First-principles data

At the DFT (r2SCAN) level, the (102̄) surface of monoclinic disodium disilicate (space group No. 14) (top layer Na, then 2 O) shows a surface energy γ of 1.3 J m⁻².
According to DFT (r2SCAN), the (100) surface of perovskite strontium hafnium sulfide (top layer 2 S, then Sr) has a surface energy γ of 0.7 J m⁻².
According to r2SCAN with HSE06 band edges, an Er_Cd center in tetragonal cadmium germanium nitride (space group No. 122) (at the chemical potentials of the host's decomposition phases) has a defect formation energy at the valence band maximum (q = +1) of -1.62 eV and a defect formation energy at the valence band maximum (q = 0) of 0.38 eV.
At the DFT (r2SCAN) level, a W_Hf-V_Hf pair in monoclinic hafnium zirconate (space group No. 7) (ordered alloy) (remark: some electrons of W_Hf–v_Hf(-7) may be the host's own; W_Hf–v_Hf(-7) may not be converged; W_Hf–v_Hf can rearrange into a lower defect; some electrons of W_Hf(-3) may be the host's own; v_Hf can rearrange into a lower defect; a level of W_Hf–v_Hf may be missing) shows a binding energy of the complex (W_Hf³⁻ + V_Hf⁴⁻ ⇌ (W_Hf–V_Hf)⁷⁻, > 0 is attractive) of -0.96 eV.
According to DFT (r2SCAN), a neutral Vac_S center in orthorhombic vanadium(II) sulfide (space group No. 63) (under sulfur-rich conditions) has an energy of formation of 4.4 eV.
At the r2SCAN+rVV10 level, the (100) surface of tetragonal Ba₃GeO (space group No. 140) (top layer Ba, then BaGeO) (remark: The ionisation energy lies outside the usual range, so it may be wrong) shows a surface energy γ of 0.6 J m⁻².
At the r2SCAN with HSE06 band edges level, interstitial Ti in TiGe2O6 (space group C2/c) (in the growth that favours it most) (remark: further charges may be stable) shows an energy of defect formation with the Fermi level at the gap centre of -0.29 eV.
At the DFT (r2SCAN) level, a neutral V_Mn center in tetragonal AgAs₂La₂MnO₂ (space group No. 115) (under manganese-rich conditions) shows a formation energy before geometry optimization of 2.44 eV and a change in net magnetisation of -7 μB.
At the DFT (r2SCAN) level, the (111) surface of double perovskite La₂NiO₆Ru (top layer 4 O, then O, from the bulk band edges) shows a valence band maximum below the vacuum level of 4.5 eV.
According to hybrid DFT (HSE06), the (001) surface of orthorhombic ClLaSe (space group No. 62) (top layer Cl, then La, from the bulk band edges) has a valence band maximum below the vacuum level of 5.7 eV.
At the r2SCAN+rVV10 with HSE06 band edges level, a Nd_Cd center in trigonal Cd₂SSe (space group No. 156) (under growth conditions most conducive to the defect, on the 1a site at (0, 0, 0)) shows an energy of defect formation with the Fermi level at the gap centre of 0.43 eV.
At the hybrid DFT (HSE06) level, the (110) surface of Be2SnSiAs4 (space group I-4) (ending in BeSnAs2 over As, from the bulk band edges) shows an EA of 3.9 eV.
According to hybrid DFT (HSE06), a Ga_Sb-Zn_Ga pair in zinc-blende gallium(III) antimonide has a net magnetic moment of the defect with charge -1 of 0 μB and a net magnetic moment of the defect with charge -2 of 1 μB.
According to hybrid DFT (HSE06), the (101) surface of orthorhombic Ba₃Sb₄ (space group No. 43) (top layer Sb, then Sb and Ba, from the bulk band edges) has a valence band maximum below the vacuum level of 3.9 eV.
At the r2SCAN with HSE06 band edges level, a V_Mo center in monoclinic Bi₃InMo₂O₁₂ (space group No. 15) (remark: further charges may be stable) shows a charge-state transition level (1+/1-) referenced to the VBM of 1.61 eV, a charge-state transition level (1+/1-) under the CBM of 2.34 eV, a charge-state transition level (1-/2-) referenced to the VBM of 1.79 eV, a charge-state transition level (1-/2-) under the CBM of 2.17 eV, a charge-state transition level (2-/6-) referenced to the VBM of 2.25 eV and a charge-state transition level (2-/6-) under the CBM of 1.71 eV.
According to DFT (r2SCAN), the (100) surface of B19 TiPt (space group Pmma) (ending in TiPt over TiPt) has an out-of-plane displacement of outer titanium atoms (positive away from the slab centre) of 0.05 Å and an out-of-plane displacement of outer platinum atoms (positive away from the slab centre) of -0.17 Å.
At the DD-RSH-CAM level, Cu vacancy in Cu2MgSiS4 (space group I-42m) shows an acceptor ionization energy (0/1-) of 0.98 eV and a charge-state transition level (0/1-) under the CBM of 2.76 eV.
At the hybrid DFT (HSE06) level, Mnᵢ diffusion in diamond-cubic carbon (+1 charge state) shows a migration barrier for 3D diffusion of 1.95 eV.
At the r2SCAN with HSE06 band edges level, a B_N center in tetragonal BN₃Sr₃ (space group No. 123) (on the 2g position, fractional coordinates 0, 0, 0.34) (remark: further charges may be stable) shows a ZPL for capture of a valence-band hole (initial charge state -2) of 0.84 eV, a lattice reorganization energy λ (h⁺ capture, initial q = -2) of 0.44 eV, an avg. phonon energy (h⁺ capture at q = -2) of 76 meV, a lower-bound Huang-Rhys factor for capture of a hole by the defect with charge -2 of 5.9 and a classical barrier ΔEb for non-radiative hole capture in the -2 charge state of 0.09 eV.
At the r2SCAN+U level, the (1̄12) surface of triclinic bismuth nickel oxide (space group No. 2) (top layer 2 O, then 2 O and O) shows a local magnetic moment of the topmost Ni atoms of 1.62 μB.
At the r2SCAN+U level, a random mixed crystal of Zn(VₓFe₁₋ₓ)₂O₄ (x = 0.75) (space group No. 88) shows a mean separation between nearest-neighbor vanadium and oxygen atoms of 2.02 Å and a mean separation between nearest-neighbor iron and oxygen atoms of 2.03 Å.
According to r2SCAN+rVV10 with HSE06 band edges, a Hᵢ center in tetragonal AgAl₂CuTe₄ (space group No. 121) (optimal growth conditions for forming the defect) has a defect formation energy at the valence band maximum (q = +1) of 1.36 eV and a defect formation energy at the valence band maximum (q = -1) of 2.22 eV.
At the hybrid DFT (HSE06) level, a Ge_Al-Hf_Al pair in alpha-aluminium oxide (space group No. 167) shows a metastable charge-state transition level (2+/1+) referenced to the VBM of 5.22 eV, a metastable charge-state transition level (2+/1+) under the CBM of 2.89 eV, a metastable charge-state transition level (1+/0) referenced to the VBM of 4.19 eV and a metastable donor ionization energy (1+/0) of 3.92 eV.
According to DFT (r2SCAN), the (111) surface of B2 zirconium cobalt (top layer a half layer of Co, then Zr) has a surface energy γ of 2.3 J m⁻².
According to r2SCAN+rVV10 with HSE06 band edges, a V_S center in monoclinic Cu₂Ga₂STe₃ (space group No. 5) (remark: further charges may be stable) has a N_unpaired (q = 0) of 0.00, a N_unpaired (q = -1) of 1 and a N_unpaired (q = -2) of 0.00.
At the DFT (r2SCAN) level, dilute-limit P incorporation in tetragonal tungsten digermanide (space group No. 139) (remark: it replaces Ge) shows a solution energy referenced to the solute chemical potential at saturation of 0.67 eV and a volume change of -2.1 Å³ per solute atom.
At the r2SCAN+rVV10 with HSE06 band edges level, Pm on Mg's site in Mg2BrCl3 (space group R-3m) (site 3a at 0 0 0) (remark: 4f levels left out) shows a charge-state transition level (1+/0) referenced to the VBM of 5.00 eV, a donor ionization energy (1+/0) of 1.52 eV, an acceptor ionization energy (0/1-) of 6.20 eV and a charge-state transition level (0/1-) under the CBM of 0.32 eV.
According to DFT (r2SCAN), a neutral V_In center in triclinic Ga₇InO₁₂ (space group No. 2) (under indium-rich conditions) has a formation energy before geometry optimization of 10.49 eV and a change in net magnetisation of 1 μB.
According to r2SCAN with HSE06 band edges, a Hᵢ center in orthorhombic strontium tin oxide (space group No. 63) (optimal growth conditions for forming the defect) has an energy of defect formation with the Fermi level at the gap centre of -0.18 eV.
At the DFT (r2SCAN) level, the (110) surface of periclase (magnesium monoxide) (top layer a half layer of MgO, then MgO, from the bulk band edges) shows a valence band maximum below the vacuum level of 5.6 eV. Experimentally, MgO (Fm-3m) has an ionisation energy of 6.7 eV (MIES).
According to DFT (r2SCAN), ilmenite-type CuO₃V (space group No. 148) has a hull distance of 0.0 meV per atom, a cohesive energy of 5.33 eV per atom and a mass density of 5.47 g/cc.
At the r2SCAN+rVV10 level, the (010) surface of monoclinic manganese antimony telluride (space group No. 12) (top layer MnSb₂Te₄, then MnSb₂Te₄) shows a local magnetic moment of the topmost Mn atoms of 4.35 μB.